| crystal | space group | case | theory | remark | result |
|---|---|---|---|---|---|
| TaNiSi | P-62m | As incorporated on the Si sublattice (next to 3 Ni and 6 Ta), 16.7% As | TPSS | - | density of states within about 0.4 eV of the Fermi level 0.684 states/eV per atom |
| Mg4Zn3O7 | I4/mmm | - | HISS | - | computed widest gap near the Fermi level 4.867 eV; computed gap between filled and empty levels 4.867 eV |
| Cs2NaNbOF5 | I4mm | neutral Cs vacancy, 30-atom cell | HSE06 | doubtful: the average over energy may be far from the value at the Fermi level itself, and can even change the other way | density of states within about 0.4 eV of the Fermi level 0.287 states/eV per atom |
| delta-Al3Ni2 | - | As incorporated on the Al sublattice (11-fold site), 1 in 18 | PET-OMat-S (machine-learned potential) | - | substitution energy 0.68 eV |
| Ba2RhNi | R3m | (11-20) surface, 4.2 Å film | HISS | - | computed band gap 0.00 eV |
| Pd3NiGa4 | R3 | - | WC | - | density of states within about 0.4 eV of the Fermi level 0.320 states/eV per atom |
| Sc3Sn2Si3 | P-62m | - | OFR2 | - | density of states within about 0.4 eV of the Fermi level 0.434 states/eV per atom |
| MgV2O2F8 | C2/m | - | r2SCAN+D3(BJ) | - | mean spacing of the layers 6.685 Å |
| In5AlP4Sb2 | P3m1 | Sn incorporated on the Sb sublattice (site 1 of 2), 1 in 6 | AM05 | doubtful: it includes the strain energy of another functional's geometry | substitution energy 0.47 eV |
| TaNb2C3 | C2/m | - | r²SCAN | - | lattice constant a 5.481 Å; lattice constant b 9.493 Å; lattice constant c 5.482 Å |
| AgAu3Sb | C2/c | - | PBEsol | - | volume 18.4 Å³ per atom |
| TeAsI | P21/m | sheet, 2 layers | HSE06+D3 | - | electron affinity 4.30 eV |